Simulation summary

When Co4Ni5 (I4/mmm) is calculated with MACE-MPA-0 (machine-learned potential) (remark: without LO-TO splitting), the highest phonon wavenumber at q = 0 (without LO–TO splitting) is 248 cm-1. When CGe9Si2 (P3m1) is calculated with WC, the near-Fermi-level density of states (DOS, window half-width ≈ 0.4 eV) is 0.097 states/eV per atom. When FeNiCo2Ge8 (Immm) is calculated with r2SCAN, the mass per unit volume is 6.732 g cm⁻³, the mean NN distance is 2.285 Å, the unit cell dimension a is 6.340 Å, the b is 7.939 Å, the cell parameter along the c axis is 7.972 Å and the average nearest-neighbor distance around Fe (CN = 6) is 2.280 Å. We ran PBEsol on CsBrF2 (P63/mmc) and found that its calculated bandgap is 3.09 eV.